| Compound | Symmetry | System | Functional | Remark | Result |
|---|---|---|---|---|---|
| monoclinic Li$_{2}$RuO$_{3}$ | No. 15 | C2 site ordering, fraction of unlike pairs = 56% | PBEsol | - | net magnetization 0.2 Bohr magnetons per atom |
| hexagonal KSnAs | No. 186 | (10-10) biaxial strain, ε = -1% | r²SCAN | - | hole conductivity effective mass (directional harmonic mean) 0.359 m₀; strain energy per atom 1.238 meV/atom; avg. in-plane stress (+ = tension) -0.605 GPa |
| rocksaline MgWN$_{2}$ | - | (0001) biaxial strain, ε = +2% | r²SCAN | - | mean atomic volume 10 Å³/atom |
| IrCo2PdGa4 | R-3m | - | GAM | - | formation enthalpy -0.6 eV atom⁻¹ |
| trigonal Ba$_{2}$SrS$_{3}$ | No. 164 | - | LDA | - | formation enthalpy -2.2 eV atom⁻¹ |
| tetragonal ordered Cs$_{0.25}$K$_{0.25}$Na$_{0.5}$CdP | No. 107 | - | r²SCAN | - | calculated density 4.124 g cm⁻³; mean nearest-neighbour distance 2.902 Å; cell length a 6.201 Å; unit cell dimension c 16.58 Å; average nearest-neighbor distance at the 4-coordinate Cd site 2.723 Å |
| orthorhombic Rb$_{2}$Ag$_{2}$SnSe$_{4}$ | No. 21 | - | LDA | - | conduction-band effective mass 0.18 m₀ |
| tetragonal ZrPt$_{2}$Sn | No. 131 | - | SevenNet-0 (machine-learned potential) | doubtful: it relaxed to a cell whose proportions differ from the given one's by over 8% | polycrystalline shear modulus in the Voigt-Reuss-Hill approximation 17.52 GPa; VRH Young's modulus 50.34 GPa; single-crystal elastic constant C11 182.9 GPa; single-crystal elastic constant C12 166.6 GPa; single-crystal elastic constant C13 124.7 GPa; single-crystal elastic constant C33 120.0 GPa |
| tetragonal LiPt$_{4}$PdSb | No. 123 | - | PET-MAD-S 1.6 (machine-learned potential) | - | polycrystalline shear modulus in the Voigt-Reuss-Hill approximation 63.82 GPa; VRH Young's modulus 168.3 GPa; single-crystal elastic constant C11 228.7 GPa; single-crystal elastic constant C12 128.4 GPa; single-crystal elastic constant C13 118.3 GPa; single-crystal elastic constant C33 208.2 GPa |
| LiCu2TaSeS3 | C2 | - | MACE-MPA-0 (machine-learned potential) | - | mean atomic volume 24 Å³/atom |
| orthorhombic Fe$_{6}$Co$_{2}$Pt$_{3}$Ni | No. 38 | - | SevenNet-l3i5 (machine-learned potential) | - | formation enthalpy -0.2 eV atom⁻¹ |
| orthorhombic ordered BaHf$_{0.75}$Ti$_{0.25}$O$_{3}$ | No. 38 | - | SevenNet-l3i5 (machine-learned potential) | - | polycrystalline shear modulus in the Voigt-Reuss-Hill approximation 90.99 GPa; VRH Young's modulus 225.8 GPa; ν$_{H}$ 0.241; polycrystalline longitudinal sound velocity 5.942 km s⁻¹; polycrystalline shear wave velocity 3.472 km s⁻¹; Debye temperature derived from elastic moduli 469.4 K |